{"compound": "face-centered cubic Ag(110) deposited on orthorhombic MoO3(100)", "method": "r2SCAN+rVV10 with HSE06 band edges", "remark": "this method failed a lab check: a barrier's change between two metals on one substrate", "Schottky barrier height for electrons [eV]": 0.269, "Schottky barrier height for holes [eV]": 2.93}
{"compound": "V2C(111) (ζ-Fe2N structure)/CoAl(110) interface", "method": "r2SCAN+rVV10", "ideal work of separation (W_sep) [J m-2]": 3.44, "Wad (capped at 2γ_metal) [J m-2]": 3.44, "angle of contact [deg]": 73.2, "vertical distance across the interface [Å]": 1.59}
{"compound": "Sr3Sc2O6(102) surface", "space_group": "I4/mmm", "method": "r2SCAN", "E_surf [J m-2]": 1.01}
{"compound": "Lu on ZnS(110)", "method": "r2SCAN", "γ_int [J m-2]": -2.60}
{"compound": "GeMoO4", "space_group": "C2/m", "method": "PBEsol", "magnetization M [μB/atom]": 0.00}
{"compound": "cubic NaCl(100) covered by tetragonal Nb4O5(100), lattice match 2", "method": "r2SCAN+rVV10", "shortest interfacial contact distance [Å]": 2.28, "interface dipole (ID) [eV]": 0.494}
{"compound": "PtSi in contact with InP(001)", "method": "r2SCAN", "γ_int [J m-2]": 0.736}
{"compound": "Si0.0625Ge0.9375/Si0.8125Ge0.1875 on Si0.375Ge0.625(001)", "method": "HSE06 + spin-orbit coupling", "conduction band offset of the second layer with respect to the first layer [eV]": -0.571, "valence band offset of the first layer with respect to the second layer [eV]": 0.568, "theoretical Eg(first layer) [eV]": 0.769, "theoretical Eg(second layer) [eV]": 0.766}
{"compound": "olivine-type beryllium aluminate", "method": "r2SCAN", "E_form [eV/atom]": -3.23, "measured": "formation enthalpy = -2298.5 kJ/mol (chrysoberyl, 298 K)"}
{"compound": "cubic GaP(110) covered by L12 ScRh3(110)", "method": "r2SCAN+rVV10", "shortest interfacial contact distance [Å]": 2.14, "interface dipole (ID) [eV]": -0.371}
{"compound": "amorphous SiO2/HfO2 gate stack with 50% B–50% Be oxide dipole layer", "method": "r2SCAN", "remark": "a learned potential made the glass", "Δt (thickness added to the stack) [Å]": 1.63, "energy per cation relative to the crystalline oxide [eV]": 0.317}
{"compound": "P42/mnm SnO2(100) on R-3c Al2O3(0001)", "method": "r2SCAN+rVV10", "separation work [J m-2]": 0.834, "shortest interfacial contact distance [Å]": 1.88, "interface dipole (ID) [eV]": 0.128}
{"compound": "Er in contact with CdZnTe2(001)", "method": "r2SCAN with HSE06 band edges", "remark": "this method failed a lab check: a barrier's change between two contacts on one III–V crystal; this method failed a lab check: a barrier's change between two nitrides or other such compounds on Si or Ge; 4f levels left out", "Schottky barrier height for electrons [eV]": 0.275, "Schottky barrier height for holes [eV]": 1.20}
{"compound": "Hg0.25Zn0.75Se0.5Te0.5–Hg0.1875Cd0.5Mg0.3125S0.5Se0.5 heterointerface, strained to InP (001)", "method": "HSE06 + spin-orbit coupling", "conduction band offset of the second layer with respect to the first layer [eV]": -0.345, "valence band offset of the first layer with respect to the second layer [eV]": 0.966, "theoretical Eg(first layer) [eV]": 1.24, "theoretical Eg(second layer) [eV]": 1.86}
{"compound": "cubic BP(100) covered by cubic GaN(100), lattice match 2", "method": "r2SCAN+rVV10", "separation work [J m-2]": 5.96, "shortest interfacial contact distance [Å]": 1.65, "interface dipole (ID) [eV]": 1.10}
{"compound": "hexagonal Hf5Ge3(10-10) deposited on cubic ZnS(110)", "method": "r2SCAN+rVV10 with HSE06 band edges", "remark": "this method failed a lab check: a barrier's change between two metals on one substrate", "Schottky barrier height for electrons [eV]": 0.884, "Schottky barrier height for holes [eV]": 2.52}